With r2SCAN meta-GGA, we obtain for Ca2Ag4Ga3Al (P-4m2) an interband ε2 (3 eV) of 4.7 and an interband ε2 (5 eV) of 4.7.
Calculations on Ba3MnTi2O9 (P-3m1, no. 164) with r2SCAN+U shifted to the HSE06 gap yield a refractive index at long wavelengths of 2.38, an electronic permittivity of 5.67, a refractive index at 589 nm of 2.53, a birefringence at long wavelengths of 0.002, a birefringence at 589 nm of 0.004 and a Abbe number of 11.
With r2SCAN meta-GGA, we obtain for In7Sn (Fm-3m, no. 225) an electrons per atom (filled shells, Sn 5p) of 2.3 and a band centre from the Fermi level (filled shells, Sn 5p) of -3.03 eV.
With HSE06 hybrid DFT, we obtain for CsCuHgF6 (Imma, no. 74) a calculated band gap of 2.73 eV.